First-principles data

| Crystal | Case | Method | Remark | Result |
|---|---|---|---|---|
| fully strained Al0.25Ga0.75As on (001) GaAs | As atom (bonded to 3 Ga at 2.43 to 2.44 Å and 1 Al at 2.44 Å; 2.8 Å from the defect's centre; 5.0 Å into the Al0.25Ga0.75As from the interface) at interstitial H (charge -1; 4.8 Å into the Al0.25Ga0.75As from the interface) in a stack | HSE06 ΔSCF | atoms' shifts narrowly missed their lab check; one small model of the interface; the alloy is an ordered stand-in | change in the same atom's As 3d binding energy on introducing the defect -0.46 eV |
| Cl-covered Ir(100) at a coverage of 13.6 Cl atoms/nm², starting from the clean surface | reaction Cl(g) → Cl(surface), 1.18 nm² slab cell | rev-vdW-DF2//r2SCAN+rVV10 | r2SCAN+rVV10 missed its lab check; a rebuilt layer, which a real surface needn't reach | average ΔE of reaction over the coverage range from zero to the present coverage -2.79 eV |
| antipolar orthorhombic Pbca Hf0.5Zr0.5O2 with cation fractions of 9.38% scandium and 9.38% phosphorus | cell and ions relaxed to zero stress, single Hf13Zr13Sc3P3O64 SQS cell | r2SCAN+rVV10 | - | CN_eff(P) 4.2; mean bond distance of P to its bonded neighbours 1.592 Å; CN_eff(O) 2.9; mean bond distance of O to its bonded neighbours 2.019 Å |
| m-hafnium(IV) oxide | scandium at the hafnium position neighboring zirconium at the hafnium position, charge +1, spin 1, about C1 symmetry, nucleus: Hf with 7 O at 2.04 to 2.24 Å, 2.16 Å from the atom with the most spin | HSE06 | - | atomic spin population (Voronoi partitioning) -0.011 electrons; s contribution to the site's PAW-sphere spin magnetisation -0.001 electrons; atomic p spin population ρp (PAW sphere) -0.001 electrons; d-projected spin magnetization within the atom's PAW sphere -0.012 electrons |